First-principles data

compound & symmetry & system & theory & result \\
\hline
Ga$_{2}$AlSbSe$_{3}$ & Cm & - & PET-MAD-S 1.6 (machine-learned potential) & lowest optical phonon at the zone centre (negative if imaginary) 47.05 cm⁻¹ \\
Pd6BiAs & R-3m & -0.75% uniaxial strain along [0001] & DFT-r2SCAN & lattice constant a 4.554 Å; lattice constant c 21.86 Å; density 11.70 g/cm³; mean distance to the nearest neighbour 2.625 Å; shortest distance from As to its first shell of neighbours 2.455 Å; longest distance from As to its first shell of neighbours 2.726 Å \\
Cd3 S1 Se1 Te1 & Imm2 & - & BLYP+D3(BJ) & volume 29.5 Å³ per atom \\
RuP & Pnma & - & SevenNet-0 (machine-learned potential) & volume 14.2 Å³ per atom \\